First-principles data

Within r2SCAN+rVV10, an O atom (in C9H17N2O3Zr; bonded to H and O; accepting an H bond from O, donating an H bond to O) of the adsorbed product of the step O-Zr(C5H5)(NMe2)2* + O3 → O-Zr(C5H5)(NMe2)(NMeCH2-OOOH)* (earlier: ZrCp(NMe2)3 binds at O-H and loses NMe2 as HNMe2) on low-cristobalite SiO2 (101) facet terminated by single silanols at 4.9/nm² (surface coverage 0.61 nm⁻²) (remark: the product may have lower forms) is found to have an internuclear distance of the oxygen-hydrogen bond of 1.00 Å, an O-O bond distance of 1.41 Å, an accepted H-bond length (H···acceptor, O donor) of 2.27 Å, a r(H···O) as hydrogen-bond donor of 1.67 Å and a vertical position with respect to the top non-H surface atom prior to adsorption of 1.7 Å.

Within r2SCAN+rVV10, a surface O atom (bonded to H and Hf, and to B of the adsorbate; 0.2 Å above the adsorbate-free surface's top heavy atom) beside reacted B2H6 (rearranged) on (-111)-oriented monoclinic HfO2 after surface hydroxylation (2.3 × 10¹⁴ terminal and 2.3 × 10¹⁴ bridging OH groups/cm²) (surface coverage 0.76 nm⁻²) (remark: other products may be lower) is found to have an internuclear distance of the oxygen-hydrogen bond of 0.96 Å, an internuclear distance of the oxygen-hafnium bond of 2.22 Å and an O–B bond length to the adsorbate of 1.46 Å.

Within r2SCAN+rVV10, an O atom (in a molecule with no bond to the surface; bonded to H and C; accepting 2 H bonds from O, donating an H bond to O) of intact adsorbed MeOH on hydroxylated α-Al2O3(0001) (15.3 bridging OH/nm²) (surface coverage 0.73 nm⁻²) is found to have an internuclear distance of the oxygen-hydrogen bond of 0.99 Å, an internuclear distance of the oxygen-carbon bond of 1.42 Å, a shortest H-bond length H···A (accepted from O) of 1.93 Å, a r(H···O) as hydrogen-bond donor of 1.65 Å and a vertical position with respect to the top non-H surface atom prior to adsorption of 2.3 Å.